DFT results

| crystal | space group | system | theory | remark | result |
|---|---|---|---|---|---|
| RuMgB | Fddd, No. 70 | - | r2SCAN meta-GGA | - | magnetic moment per atom 0.00 Bohr magnetons per atom |
| Ti$_{4}$NiS$_{8}$ | C2/m, No. 12 | - | r2SCAN meta-GGA | - | magnetic moment per atom 0.00 Bohr magnetons per atom |
| AlZnAu(211) surface | F$\bar{4}$3m, No. 216 | - | r2SCAN meta-GGA | perhaps lowered by a distortion | γ$_{surf}$ 0.97 J m-2 |
| LaSr$_{5}$O$_{6}$ | C2/m, No. 12 | - | r2SCAN meta-GGA | - | ΔH$_{f}$ -2.96 eV per atom |
| CuCd2GaTe4 | I-42m | - | HSE06 hybrid DFT | - | theoretical E$_{g}$ (direct) 1.34 eV; theoretical band gap in the presence of spin-orbit coupling 1.06 eV |
| ThNF | R-3m | (0001) surface | r2SCAN meta-GGA | - | γ$_{surf}$ 0.43 J m-2 |
| CrTlO$_{3}$ | Pnma, No. 62 | - | r2SCAN+U+rVV10 | - | hole effective mass in the lightest direction 2.35 m₀; hole effective mass in the heaviest direction 4.96 m₀; depth of the highest opposite-spin valence state below the valence band maximum 0.00 eV; energy separation to the next band at the valence band maximum 0.14 eV |
| zinc-blende GeC | F-43m | - | a search for surface states (r2SCAN) | a learned potential puts a cut that couldn't be used 0.24 J/m² lower | theoretical extension of empty surface states into the gap from the conduction band edge 1.30 eV; theoretical in-gap extent of occupied surface states above the bulk VBM 0.24 eV; theoretical portion of the bandgap spanned by surface states 1.54 eV |
| ScPtCu2 | P4/mmm | - | r2SCAN meta-GGA | - | volume per atom 14.6 Å^3/atom |
| BiMoO4 | Pnna | - | r2SCAN+rVV10 | - | mass density 7.67 g cm⁻³; E$_{compound}$ − E$_{competing}$ phases 59 meV/atom; cohesive energy (E$_{coh}$) 5.16 eV per atom; electronic density of states at the Fermi level N(E$_{F}$) 0.23 per eV per atom |
| BaSi7P10 | P1 | - | r2SCAN meta-GGA | - | optical dielectric constant calculated with r2SCAN 10.01 |
| Ti6Fe7Al16 | Fm-3m | (331) surface | r2SCAN meta-GGA | - | γ$_{surf}$ 1.96 J m-2 |
| Hf3Ni2Si3 | Cmcm | (001) surface, no spin | DFT-LDA | - | γ$_{surf}$ 2.51 J m-2 |
| PdMgLiSb | F$\bar{4}$3m, No. 216 | - | DFT (PBEsol) | - | bulk modulus B 80 GPa |
| B2 PdCa | - | point defect H$_{\mathrm{i}}$ | r2SCAN meta-GGA | - | H binding energy (one added atom) 0.55 eV; change in cell volume induced by one extra hydrogen atom 1.7 Å³; change in total magnetization of the cell upon insertion of one H atom 0.00 μ_B |
| BiK$_{3}$As$_{6}$Se$_{12}$ | P$\bar{3}$, No. 147 | - | r2SCAN+rVV10 | - | ΔH$_{f}$ -0.50 eV per atom |
| Nb6RhAu | Pm-3 | (211) surface | DFT (PBEsol) | - | γ$_{surf}$ 2.59 J m-2 |
| pyrochlore bismuth iridate | - | - | r2SCAN meta-GGA | - | volume per atom 12.5 Å^3/atom |
| Zr$_{4}$BiTe$_{3}$ | Pmmn, No. 59 | - | r2SCAN meta-GGA | - | mass density 7.41 g cm⁻³; E$_{compound}$ − E$_{competing}$ phases 13 meV/atom; cohesive energy (E$_{coh}$) 4.87 eV per atom; electronic density of states at the Fermi level N(E$_{F}$) 0.59 per eV per atom |
| half-Heusler PdScSb | - | elements: metals | r2SCAN meta-GGA | another defect is cheaper | lowest formation energy of an A$_{B}$ + B$_{A}$ antisite defect pair 5.82 eV |
| PbGe$_{2}$I$_{6}$ | R$\bar{3}$m, No. 166 | point defect Al$_{\mathrm{i}}$ | the study of a defect in DD-RSH-CAM (with r2SCAN+rVV10's lattice and size correction) | - | DD-RSH-CAM donor ionization energy 0.75 eV; defect acceptor level above the VBM (DD-RSH-CAM) 2.05 eV; DD-RSH-CAM depth of the defect's deepest level from the nearer band edge 0.99 eV |
| xenotime yttrium orthophosphate(100) surface | I4$_{1}$/amd, No. 141 | - | r2SCAN+rVV10 | - | ionisation energy I at the semilocal level 7.95 eV; CBM depth below vacuum (semi-local functional) 1.35 eV |
| Zr$_{6}$Bi$_{7}$PrO$_{24}$ | P1, No. 1 | - | HSE06 hybrid DFT | 4f levels left out | theoretical energy gap 3.97 eV |
| Ta$_{4}$Ra$_{5}$O$_{15}$ | P$\bar{3}$m1, No. 164 | - | r2SCAN meta-GGA | - | mass density 9.61 g cm⁻³; E$_{compound}$ − E$_{competing}$ phases -37 meV/atom; cohesive energy (E$_{coh}$) 6.63 eV per atom |